formula & case & functional & remark & result \\
\hline
aqueous cleavage of the Si-Si bond of SiH2-SiH2 in the ring SiH2(SiH2)3 (a cluster model of amorphous silicon) by F⁻ & with 3 extra explicit water molecules and 1 M etchant, via an associative route & LC-ωPBE-D3(BJ)/SMD//B3LYP-D4 & this method missed its lab check; no saddle was found, so a constrained structure stands in for it & free energy of the Si–O bond-forming transition state TS3 relative to the isolated reactants at 25 °C 59.6 kJ mol⁻¹ \\
aqueous cleavage of the Ga-O bond of Ga(OH)2(H2O)-OIn(OH)2(H2O) (a cluster model of an oxide of In, Ga, Zn or Sn, such as IGZO or ITO) by HF2⁻ & pathway with the entering group first bound to the metal, at 1 M etchant with 3 more explicit waters & PBE0-D3(BJ)/SMD//B3LYP-D4 & this method missed its lab check; no saddle was found, so a constrained structure stands in for it; includes the metal's uptake of water; the metal may hold too few waters; forms with a further bridge, which can be much lower, were left out & ΔG(TS3, Ga–O cleavage) vs. separated reactants at 25 °C -27.5 kJ mol⁻¹ \\